First-principles data

Task: estimate the transition-state theory on optB88-vdW//r2SCAN+rVV10 result for Ge2H6 adsorbed on silicon (100) surface, 2×1 dimer reconstruction, with one chlorine atom on each dimer atom (lateral cell area: 1.18 nm²) (remark: not checked against measurements).
Answer: log10 of the rate constant of molecular desorption in s⁻¹ (150 °C) 12.6